Relaxed structures from a DFT study of an ordered monolayer of the phosphonic acid C18H39O3P (R-PO(OH)2 → RPO3H* + H*, R = octadecyl, H* on a surface anion) on bare AlN(10-10)

They can include metastable forms, forms that only their symmetry keeps from distorting, and reference structures, such as a clean host or a free molecule. Many lattices were held, and may come from another functional. Learned potentials proposed many of the starting structures, and made any amorphous part.

A slab (24 Al, 36 C, 78 H, 24 N, 6 O and 2 P atoms), relaxed in rev-vdW-DF2 with the first 24 atoms held:
170
Lattice="8.2133 4.3864 0 -2.3426 4.3864 0 0 0 54" pbc="T T F"
N 0.482 2.393 1
N 3.22 3.856 1
N 5.958 5.318 1
Al 1.306 0.851 1.201
Al 4.044 2.313 1.201
Al 6.782 3.775 1.201
Al -1.162 2.178 1.763
Al 1.576 3.64 1.763
N -2.057 3.853 1.84
Al 4.313 5.102 1.763
N 0.681 5.315 1.84
N 3.419 6.777 1.84
N -0.898 1.683 3.64
N 1.839 3.146 3.64
N 4.577 4.608 3.64
Al -0.01 0.019 3.68
Al 2.728 1.481 3.68
Al 5.466 2.944 3.68
Al 0.197 2.927 4.512
Al 2.935 4.389 4.512
N -0.699 4.605 4.535
Al 5.672 5.851 4.512
N 2.039 6.067 4.535
N 4.776 7.529 4.535
Al 1.372 0.759 6.347
Al 4.093 2.198 6.349
N 0.467 2.427 6.319
Al 6.837 3.661 6.347
N 3.208 3.877 6.327
N 5.946 5.339 6.332
Al -1.166 2.208 7.222
N -2.073 3.883 7.245
Al 4.3 5.111 7.211
Al 1.565 3.671 7.275
N 0.665 5.354 7.262
N 3.408 6.785 7.267
Al -0.017 0.044 9.024
N 1.802 3.157 9.023
N 4.668 4.592 9.024
N 7.3 6.08 9.036
Al 2.694 1.568 9.06
Al 3.112 7.251 9.077
H 3.751 4.389 9.457
H 2.238 5.051 9.827
Al 0.215 2.97 9.885
N -0.716 4.612 9.895
Al 5.708 5.875 9.946
N 4.788 7.516 9.907
N 1.998 6.051 10.023
H -0.857 4.893 10.879
H 4.617 7.808 10.883
O 0.268 2.514 11.622
O 5.968 5.461 11.663
Al 1.933 6.133 11.938
O 4.418 3.574 12.15
O 2.534 1.902 12.481
O 1.769 4.361 12.485
P 1.377 2.902 12.632
P 4.818 4.97 12.591
O 3.686 6.014 12.552
H -1.209 3.513 14.097
H 6.367 4.246 14.19
H 0.393 1.551 14.292
C 0.745 2.598 14.289
C 5.481 4.905 14.26
H 5.84 5.917 14.513
C -0.35 3.531 14.796
H 0.021 4.572 14.8
H 1.622 2.637 14.964
H 4.049 3.441 14.987
H 2.682 5.504 14.995
C 4.515 4.381 15.335
C 3.429 5.361 15.797
H 3.886 6.354 15.975
H 5.461 8.412 16.056
C -0.799 3.113 16.197
H 5.122 4.102 16.216
H 7.095 6.441 16.173
C -1.923 3.954 16.787
H 0.857 5.932 16.844
H 0.074 3.138 16.879
H 2.31 3.876 16.912
H 0.77 0.604 16.952
C 2.74 4.883 17.08
C 1.647 5.813 17.612
H 4.413 2.437 17.772
H 3.508 4.748 17.868
H 5.365 6.739 17.902
H 6.196 4.393 18.001
C 5.754 7.758 18.093
H 1.48 1.988 18.729
C 7.005 4.217 18.737
H -1.623 3.243 18.809
H 0.598 4.308 18.765
C 1.02 5.319 18.919
H 7.409 5.218 18.983
C 2.275 1.847 19.488
H 2.698 2.854 19.672
H 1.819 5.196 19.678
H 3.659 6.97 19.737
H 4.513 4.615 19.878
C 6.407 3.582 19.989
H -0.228 2.373 20.62
C 5.312 4.431 20.625
H -1.112 4.691 20.589
H 4.868 7.788 20.73
C 1.653 1.31 20.779
H 5.72 5.428 20.877
C 0.565 2.206 21.375
H 0.108 5.548 21.533
H 4.291 2.804 21.62
H 0.987 3.205 21.594
H 2.806 4.838 21.744
C 4.698 3.802 21.872
H 7.732 5.012 22.422
C 3.601 4.66 22.495
H 6.261 7.063 22.5
C -0.064 1.627 22.644
H 5.494 3.622 22.621
H 4.012 5.658 22.739
C -1.158 2.504 23.254
H 0.729 1.459 23.4
H 2.571 3.046 23.504
H -0.744 3.503 23.488
H 1.095 5.085 23.616
C 2.984 4.045 23.747
H 6.02 5.289 24.279
C 1.892 4.913 24.366
H 4.535 7.326 24.38
H 3.78 3.867 24.497
C 6.43 6.29 24.513
H 2.307 5.912 24.598
C 5.332 7.155 25.131
H 7.224 6.119 25.268
H 0.864 3.312 25.395
H 5.741 8.156 25.367
H 1.73 0.966 25.495
C 1.277 4.312 25.627
C 0.186 5.183 26.244
H 4.306 5.546 26.154
H 5.158 3.183 26.271
H 2.076 4.141 26.375
C 4.717 6.546 26.391
H 2.942 1.797 26.474
C 3.621 7.409 27.014
H 5.515 6.373 27.139
H 6.37 4.028 27.237
H -0.841 3.58 27.268
H 0.03 1.241 27.393
C -0.425 4.578 27.506
C 0.827 1.053 28.14
H 2.622 5.802 28.067
H 3.451 3.42 28.152
H 0.377 4.397 28.25
C 3.02 6.812 28.286
H 1.24 2.048 28.395
C 4.257 3.283 28.898
H 3.822 6.664 29.037
H 4.651 4.294 29.105
H 5.668 8.202 29.119
H 6.532 5.885 29.306
C 0.211 0.419 29.386
C 7.336 5.663 30.027
H 0.916 6.068 29.996
H -1.333 4.609 30.125
C 3.675 2.686 30.179
H -0.47 2.241 30.372
H 2.868 3.313 30.591
H 6.88 5.16 30.893
H 4.451 2.586 30.955

A slab (24 Al, 36 C, 78 H, 24 N, 6 O and 2 P atoms), relaxed in rev-vdW-DF2 with the first 24 atoms held:
170
Lattice="8.2133 4.3864 0 -2.3426 4.3864 0 0 0 54" pbc="T T F"
N 0.482 2.393 1
N 3.22 3.856 1
N 5.958 5.318 1
Al 1.306 0.851 1.201
Al 4.044 2.313 1.201
Al 6.782 3.775 1.201
Al -1.162 2.178 1.763
Al 1.576 3.64 1.763
N -2.057 3.853 1.84
Al 4.313 5.102 1.763
N 0.681 5.315 1.84
N 3.419 6.777 1.84
N -0.898 1.683 3.64
N 1.839 3.146 3.64
N 4.577 4.608 3.64
Al -0.01 0.019 3.68
Al 2.728 1.481 3.68
Al 5.466 2.944 3.68
Al 0.197 2.927 4.512
Al 2.935 4.389 4.512
N -0.699 4.605 4.535
Al 5.672 5.851 4.512
N 2.039 6.067 4.535
N 4.776 7.529 4.535
Al 1.369 0.748 6.347
N 0.46 2.416 6.336
Al 6.836 3.66 6.347
N 3.202 3.878 6.327
N 5.953 5.342 6.33
Al 4.104 2.205 6.353
Al 1.551 3.677 7.212
N -2.065 3.879 7.238
Al 4.299 5.131 7.207
N 0.663 5.351 7.262
Al 7.034 6.582 7.254
N 3.408 6.799 7.25
N 1.759 3.1 9.007
Al 8.2 4.399 9.022
N 4.674 4.603 8.975
Al 2.802 1.5 9.095
N 7.313 6.057 9.091
Al 3.107 7.253 9.095
H 2.216 3.889 9.502
H 3.786 4.621 9.505
N -0.711 4.615 9.894
N 4.821 7.478 9.865
Al 0.151 2.948 9.96
Al 5.676 5.815 9.993
N 2.03 6.095 9.986
H -0.901 4.864 10.881
H 4.864 7.776 10.87
O 0.46 2.77 11.696
O 5.584 5.252 11.661
Al 1.997 6.102 11.798
O 2.265 4.442 12.443
O 2.697 1.957 12.465
O 5.302 8.402 12.512
O 5.328 2.924 12.628
P 1.637 3.052 12.661
P 6.17 4.245 12.717
H 3.878 5.731 14.121
H -0.88 3.907 14.158
C 1.019 2.864 14.333
H 6.363 5.938 14.334
H 0.592 1.845 14.357
C 5.874 4.947 14.353
C 0.003 3.896 14.826
H 3.934 4.092 14.786
H 0.452 4.904 14.776
C 4.426 5.082 14.819
H 1.91 2.853 14.988
H 6.45 4.308 15.05
H 2.392 6.595 15.993
H 0.043 0.259 16.206
C 4.329 5.659 16.231
H -0.863 2.572 16.303
C -0.42 3.584 16.266
H 4.884 6.618 16.273
H 2.323 4.944 16.627
C 2.891 5.894 16.693
H 1.384 1.211 16.85
H 0.482 3.538 16.911
C -1.407 4.586 16.858
H 4.837 4.982 16.948
H 3.215 3.015 17.934
C 2.804 6.437 18.118
H 6.806 5.253 18.197
H 3.379 7.382 18.186
C -1.845 4.237 18.281
H 5.942 7.603 18.293
H 0.8 5.734 18.525
C 3.719 2.29 18.606
H -0.095 1.854 18.842
H 3.307 5.727 18.807
H -0.955 4.197 18.942
C 7.694 5.219 18.859
H 1.701 3.731 19.898
C 3.651 2.799 20.046
H 4.215 3.749 20.126
H 5.335 5.88 20.181
H 6.827 3.852 20.296
C 7.247 4.875 20.279
H 1.666 2.057 20.472
C 2.226 3.008 20.556
H 1.83 6.466 20.709
C 6.221 5.855 20.846
H 6.64 6.878 20.825
H -0.081 0.46 20.947
H 0.204 4.411 21.861
C 2.165 3.503 22.002
H 2.72 4.458 22.086
H 3.859 6.517 22.171
H 5.359 4.493 22.291
C 5.775 5.518 22.269
H 0.189 2.738 22.441
C 0.74 3.696 22.519
H 2.698 2.783 22.656
C 4.747 6.496 22.834
H 5.162 7.521 22.81
H 6.661 5.495 22.935
H 1.061 0.716 23.815
C 0.68 4.197 23.963
H 1.234 5.153 24.042
H 4.735 2.782 24.173
H 3.885 5.136 24.281
C 4.305 6.159 24.258
H -1.297 3.437 24.412
C -0.745 4.395 24.48
H 1.213 3.482 24.622
H 6.046 3.776 24.809
C 3.284 7.14 24.831
H 5.194 6.132 24.92
H -0.419 1.431 25.755
C -0.802 4.913 25.917
H 2.099 1.48 25.983
H 3.289 3.441 26.204
H 2.42 5.778 26.275
C 2.85 6.797 26.256
C 0.119 0.74 26.436
H 7.777 4.168 26.397
H -0.271 4.203 26.583
C 4.189 3.397 26.85
H 4.62 4.416 26.83
H 3.746 6.756 26.909
H 6.332 6.596 27.689
C 0.075 1.297 27.858
H 0.641 2.248 27.892
H 3.323 2.034 28.29
C 3.775 3.044 28.278
H 1.895 4.121 28.281
H 6.311 4.968 28.38
C 6.873 5.922 28.385
H 0.607 0.604 28.54
H 4.682 2.974 28.911
C 2.807 4.043 28.907
H 3.262 5.051 28.895
H 4.86 7.418 29.64
H -0.808 3.091 29.783
C 6.847 6.524 29.79
H 1.907 2.694 30.334
C 2.41 3.678 30.338
C 5.432 6.76 30.318
H 0.591 4.878 30.409
H 4.877 5.811 30.403
H 7.395 5.856 30.482
H 3.327 3.546 30.943
C 1.508 4.716 30.999
H 2.018 5.69 31.08
H 5.442 7.233 31.313
H 1.206 4.407 32.011

A slab (24 Al, 36 C, 78 H, 24 N, 6 O and 2 P atoms), relaxed in rev-vdW-DF2 with the first 24 atoms held:
170
Lattice="8.2133 4.3864 0 -2.3426 4.3864 0 0 0 54" pbc="T T F"
N 0.482 2.393 1
N 3.22 3.856 1
N 5.958 5.318 1
Al 1.306 0.851 1.201
Al 4.044 2.313 1.201
Al 6.782 3.775 1.201
Al -1.162 2.178 1.763
Al 1.576 3.64 1.763
N -2.057 3.853 1.84
Al 4.313 5.102 1.763
N 0.681 5.315 1.84
N 3.419 6.777 1.84
N -0.898 1.683 3.64
N 1.839 3.146 3.64
N 4.577 4.608 3.64
Al -0.01 0.019 3.68
Al 2.728 1.481 3.68
Al 5.466 2.944 3.68
Al 0.197 2.927 4.512
Al 2.935 4.389 4.512
N -0.699 4.605 4.535
Al 5.672 5.851 4.512
N 2.039 6.067 4.535
N 4.776 7.529 4.535
Al 1.364 0.744 6.349
Al 4.095 2.202 6.342
N 0.469 2.422 6.342
Al 6.843 3.669 6.34
N 3.198 3.876 6.325
N 5.953 5.346 6.329
Al 4.299 5.121 7.215
N 3.407 6.799 7.22
Al -1.174 2.201 7.252
Al 1.566 3.667 7.255
N -2.071 3.882 7.256
N 0.662 5.345 7.265
Al 5.463 2.939 9.01
N 4.574 4.596 8.995
Al 2.723 1.497 9.069
N -0.897 1.689 9.074
N 1.844 3.162 9.071
Al 8.195 4.41 9.054
N -0.702 4.596 9.917
Al 5.649 5.83 9.933
N 2.045 6.054 9.878
N 4.787 7.502 9.871
Al 0.203 2.939 9.966
Al 2.957 4.409 9.967
H -0.904 4.818 10.913
H 2.09 6.378 10.878
H 4.557 7.7 10.868
O 5.688 5.279 11.594
O 0.547 2.63 11.652
O 3.367 4.213 11.676
O 3.059 7.208 12.213
P 4.804 4.202 12.34
O 0.453 0.379 12.835
P 0.406 1.877 13.01
H -1.278 3.295 13.376
H 2.701 2.194 13.559
O -0.927 2.397 13.692
C 1.75 2.441 14.068
H 1.69 3.544 14.125
C 4.741 4.738 14.063
H 4.879 5.83 14.07
H 6.794 4.078 14.24
H 3.745 4.519 14.484
C 5.86 4.006 14.824
H 3.27 7.317 14.852
H -0.636 5.085 15.355
C 1.697 1.801 15.462
H 3.817 2.042 15.789
H 0.741 2.056 15.958
C 6.145 4.496 16.241
H 6.477 5.55 16.211
H 5.778 8.013 16.227
C 2.874 2.226 16.341
H 2.834 3.319 16.521
H 5.225 4.47 16.859
H 4.531 6.956 16.883
C 4.882 8.005 16.88
H 0.561 4.78 17.482
C 0.593 5.871 17.676
H 2.739 6.022 17.831
H -0.968 3.078 18.208
H -0.198 0.66 18.305
H 2.035 1.713 18.279
C 5.295 8.394 18.298
C 1.855 6.193 18.477
H 4.215 2.885 18.733
H 5.977 6.419 18.85
C 6.358 7.457 18.873
H 6.747 4.001 18.959
H 1.921 4.284 19.484
C 2.005 5.358 19.747
H 4.163 5.398 19.761
H 0.526 2.479 20.195
C -1.42 3.419 20.296
H -1.033 4.454 20.32
H 1.163 5.567 20.436
C 3.332 5.591 20.468
H -0.748 1.433 20.83
H 3.419 6.658 20.755
C -0.363 2.469 20.859
H 5.906 7.796 20.962
H 3.386 3.648 21.41
H 5.673 4.673 21.642
C 3.513 4.71 21.702
H 2.014 1.865 22.184
C 0.071 2.81 22.284
H 0.459 3.845 22.311
H 2.706 4.921 22.431
C 4.872 4.882 22.379
H 5.006 5.94 22.681
H 0.738 0.825 22.826
C 1.126 1.86 22.848
H -0.818 2.803 22.947
H 4.9 2.92 23.286
H 7.218 3.884 23.498
C 5.058 3.974 23.593
C 6.432 4.101 24.249
H 1.157 5.633 24.19
C 1.562 2.209 24.27
H 1.956 3.243 24.29
H 4.271 4.192 24.342
H 6.597 5.15 24.567
H -0.13 4.613 24.84
C 0.266 5.644 24.849
H 0.672 2.213 24.932
H 4.104 6.509 25.118
H 6.426 7.455 25.371
C 4.266 7.555 25.447
C 5.634 7.663 26.118
H 5.817 3.376 26.194
H 2.612 5.009 26.241
C 3.036 1.627 26.269
H 3.447 2.654 26.273
H 5.802 8.705 26.454
H 2.137 1.662 26.917
H 1.293 4.033 26.897
C 1.712 5.056 26.885
H 5.632 5.67 26.956
H -0.261 2.217 27.249
C 5.793 6.711 27.302
C -1.059 2.422 27.99
H 4.993 6.909 28.043
H -0.893 3.463 28.331
H 4.016 4.403 28.349
C 2.121 5.454 28.303
H 2.56 6.471 28.285
H 7.147 4.813 28.825
H 1.213 5.532 28.933
H 2.656 3.477 28.994
C 3.1 4.489 28.967
H 1.246 1.37 29.124
C 7.304 5.853 29.173
C 0.449 1.567 29.866
H 6.501 6.05 29.909
H 0.606 2.607 30.211
H 3.962 5.909 30.35
C 3.484 4.912 30.386
H 5.342 3.776 30.513
H -1.887 3.944 30.719
C 0.596 0.603 31.043
H 2.563 5.042 30.985
C 4.411 3.921 31.085
H 3.93 2.935 31.186
H -0.752 5.065 31.51
H -0.158 0.812 31.821
H 4.688 4.266 32.094

A slab (16 Al, 18 C, 39 H, 16 N, 3 O and 1 P atoms), relaxed in rev-vdW-DF2 with the first 16 atoms held:
93
Lattice="5.4756 2.9243 0 -2.3426 4.3864 0 0 0 54" pbc="T T F"
N 0.482 2.393 1
N 3.22 3.856 1
Al 1.306 0.851 1.201
Al 4.044 2.313 1.201
Al -1.162 2.178 1.763
Al 1.576 3.64 1.763
N -2.057 3.853 1.84
N 0.681 5.315 1.84
N -0.898 1.683 3.64
N 1.839 3.146 3.64
Al -0.01 0.019 3.68
Al 2.728 1.481 3.68
Al 0.197 2.927 4.512
Al 2.935 4.389 4.512
N -0.699 4.605 4.535
N 2.039 6.067 4.535
Al 1.358 0.74 6.344
Al 4.107 2.208 6.344
N 0.46 2.414 6.332
N 3.216 3.886 6.332
Al 1.565 3.661 7.218
N 0.67 5.338 7.225
Al -1.173 2.201 7.263
N -2.072 3.883 7.269
Al 2.73 1.483 9.013
N 1.844 3.142 9.001
Al -0.012 0.028 9.077
N -0.9 1.691 9.093
N -0.68 4.591 9.892
N 2.042 6.049 9.89
Al 0.227 2.938 9.958
Al 2.911 4.377 9.957
H -0.697 4.904 10.886
H 1.788 6.225 10.888
O 0.658 2.63 11.633
O 2.903 3.877 11.641
P 2.051 2.765 12.379
O 0.441 5.836 12.359
H 0.839 4.128 13.847
C 1.655 3.404 14.011
H 3.181 4.929 14.154
H 4.571 2.903 14.25
H 1.259 2.547 14.584
C 2.811 4.08 14.756
C 3.983 3.176 15.147
H 3.602 2.224 15.564
H -1.069 4.356 15.7
H 2.389 4.523 15.677
H -0.323 1.947 15.789
C 4.871 3.874 16.177
C -1.683 4.587 16.593
H 3.521 6.533 17.037
H 1.803 1.958 17.118
H 4.267 4.078 17.084
H 1.009 4.331 17.302
C 1.487 1.009 17.593
C 0.375 4.677 18.141
H 0.837 1.307 18.441
H 3.855 2.089 18.522
H 0.062 3.761 18.68
H 3.084 4.526 18.831
C 1.201 5.565 19.072
C 2.436 4.883 19.655
H 0.556 5.923 19.899
H -1.946 3.791 20.02
H 2.131 3.976 20.213
H -0.321 1.887 20.309
C 3.247 5.798 20.573
C -0.973 2.217 21.142
H 2.603 6.14 21.408
H 0.092 4.062 21.531
H 4.222 4.219 21.686
H 1.743 2.176 21.799
C -0.179 3.134 22.072
C 1.086 2.487 22.636
H -0.83 3.455 22.909
H 2.133 4.337 23.045
H 0.816 1.554 23.167
H 3.8 2.469 23.306
C 1.867 3.404 23.578
C 3.136 2.765 24.142
H 1.209 3.714 24.414
H 4.148 4.63 24.568
H 2.876 1.826 24.667
H -1.976 4.24 24.813
C 3.901 3.687 25.093
C 5.183 3.069 25.652
H 3.239 3.974 25.933
H 0.728 2.025 26.082
H 2.593 6.516 26.181
C 0.459 1.086 26.594
H -0.953 5.016 26.969
H -0.161 1.351 27.466

A slab (16 Al, 18 C, 39 H, 16 N, 3 O and 1 P atoms), relaxed in rev-vdW-DF2 with the first 16 atoms held:
93
Lattice="-5.0804 2.9243 0 -0.3952 -5.8486 0 0 0 54" pbc="T T F"
N -4.994 -0.531 1
N -2.256 0.931 1
Al -4.17 -2.074 1.201
Al -1.432 -0.612 1.201
Al -1.557 -3.671 1.763
N -2.452 -1.996 1.84
Al -3.9 0.716 1.763
N -4.794 2.39 1.84
N -1.293 -4.165 3.64
N -3.636 0.221 3.64
Al -0.405 -5.829 3.68
Al -2.747 -1.443 3.68
Al -2.936 -4.384 4.512
Al -0.198 -2.921 4.512
N -3.832 -2.706 4.535
N -1.094 -1.244 4.535
Al -4.111 -2.181 6.345
Al -1.374 -0.717 6.344
N -5.008 -0.507 6.331
N -2.266 0.959 6.333
N -2.459 -1.977 7.239
Al -3.917 0.745 7.225
Al -1.562 -3.654 7.255
N -4.814 2.428 7.26
Al -2.744 -1.435 9.024
N -3.637 0.224 9.003
Al -0.407 -5.821 9.07
N -1.29 -4.159 9.088
N -3.816 -2.712 9.891
N -1.087 -1.264 9.901
Al -2.56 1.458 9.942
Al -5.251 0.011 9.971
H -3.852 -2.418 10.889
H -1.327 -1.071 10.898
O -4.803 -0.294 11.647
O -2.566 0.933 11.608
O -2.68 -1.468 12.431
P -3.409 -0.154 12.391
H -2.594 -3.748 13.712
H -4.619 1.277 13.844
C -3.745 0.615 13.989
C -2.544 1.421 14.509
H -4.054 -0.181 14.691
H -1.702 0.738 14.731
H -1.924 -1.99 15.223
H -4.188 -3 15.542
C -3.271 -3.589 15.744
C -2.131 -2.632 16.101
H -1.204 -3.215 16.277
H -3.113 1.608 16.608
H -1.099 -0.131 16.777
H -3.349 -1.185 17.156
C -2.415 -1.759 17.322
C -1.276 -0.793 17.647
H -0.337 -1.367 17.782
H -2.612 -2.404 18.202
H -0.64 -4.141 18.32
H -2.474 0.625 18.764
C -1.528 0.062 18.889
C -0.788 -4.809 19.191
H -4.92 -2.446 19.301
H -1.686 -0.6 19.764
H -4.84 0.616 19.859
H -1.978 -3.408 20.334
C -1.026 -3.964 20.441
C -4.975 -0.054 20.731
H -4.021 -0.609 20.832
H -1.164 -4.632 21.315
H -4.336 -3.404 21.406
H -1.079 -1.581 21.884
C -5.207 0.788 21.985
C -4.075 1.772 22.276
H -3.122 1.216 22.374
H -0.262 -2.807 22.856
H -3.431 -1.581 22.967
H -0.574 -5.606 23.431
C -4.703 -3.24 23.532
C -3.571 -2.258 23.832
H -2.619 -2.815 23.933
H -4.447 1.934 24.4
H -2.533 0.232 24.547
H -4.761 -0.868 24.986
C -3.811 -1.428 25.093
C -2.681 -0.449 25.408
H -1.731 -1.007 25.518
H -3.957 -2.108 25.955
H -2.043 -3.786 26.13
H -3.881 0.931 26.563
C -2.928 0.379 26.67
C -2.189 -4.488 26.968
H -1.235 -5.02 27.119
H -3.066 -0.303 27.529
H -2.389 -3.893 27.873

A slab (16 Al, 18 C, 39 H, 16 N, 3 O and 1 P atoms), relaxed in rev-vdW-DF2 with the first 16 atoms held:
93
Lattice="-5.0804 2.9243 0 -0.3952 -5.8486 0 0 0 54" pbc="T T F"
N -4.994 -0.531 1
N -2.256 0.931 1
Al -4.17 -2.074 1.201
Al -1.432 -0.612 1.201
Al -1.557 -3.671 1.763
N -2.452 -1.996 1.84
Al -3.9 0.716 1.763
N -4.794 2.39 1.84
N -1.293 -4.165 3.64
N -3.636 0.221 3.64
Al -0.405 -5.829 3.68
Al -2.747 -1.443 3.68
Al -2.936 -4.384 4.512
Al -0.198 -2.921 4.512
N -3.832 -2.706 4.535
N -1.094 -1.244 4.535
Al -4.111 -2.182 6.344
Al -1.374 -0.718 6.344
N -5.01 -0.507 6.329
N -2.267 0.959 6.331
N -2.46 -1.979 7.24
Al -3.918 0.746 7.222
Al -1.563 -3.655 7.253
N -4.814 2.428 7.258
Al -2.749 -1.435 9.025
N -3.64 0.223 8.998
Al -0.409 -5.824 9.069
N -1.291 -4.161 9.084
N -3.817 -2.717 9.896
N -1.09 -1.265 9.9
Al -2.56 1.453 9.941
Al -5.253 0.009 9.966
H -3.861 -2.425 10.894
H -1.317 -1.059 10.896
O -4.803 -0.298 11.636
O -2.55 0.902 11.596
P -3.422 -0.146 12.404
O -2.712 -1.464 12.506
H -2.506 -3.807 13.72
H -4.608 1.424 13.71
C -3.798 0.708 13.947
C -2.584 1.452 14.523
H -4.219 -0.026 14.658
H -1.83 0.724 14.877
H -1.801 -2.018 15.219
H -4.175 -2.78 15.299
C -3.358 -3.44 15.654
C -2.18 -2.573 16.099
H -1.349 -3.225 16.437
H -3.372 1.848 16.517
H -0.956 -0.163 16.807
H -3.354 -0.927 16.872
C -2.533 -1.59 17.214
C -1.351 -0.734 17.669
H -0.525 -1.398 17.994
H -2.939 -2.145 18.083
H -0.517 -4.188 18.375
H -2.525 0.895 18.479
C -1.694 0.235 18.801
C -0.905 -4.755 19.244
H -5.156 -2.491 19.567
H -2.081 -0.336 19.668
H -4.761 0.578 19.942
H -2.075 -3.122 20.05
C -1.244 -3.782 20.372
C -5.139 0.003 20.81
H -4.304 -0.656 21.121
H -1.629 -4.348 21.243
H -4.314 -3.437 21.522
H -1.232 -1.303 21.638
C -0.394 -1.958 21.948
C -4.294 1.832 22.388
H -3.455 1.177 22.698
H -0.769 -2.534 22.817
H -3.496 -1.59 23.123
H -0.793 -5.332 23.219
C -5.033 -3.06 23.53
C -3.861 -2.189 23.98
H -3.013 -2.838 24.276
H -5.015 2.205 24.392
H -2.688 0.223 24.719
H -5.073 -0.619 24.84
C -4.215 -1.254 25.138
C -3.06 -0.358 25.585
H -2.211 -0.989 25.914
H -4.568 -1.854 25.999
H -2.291 -3.752 26.316
H -4.287 1.235 26.377
C -3.441 0.605 26.711
C -2.677 -4.353 27.157
H -1.837 -4.957 27.539
H -3.818 0.023 27.573
H -2.981 -3.656 27.955
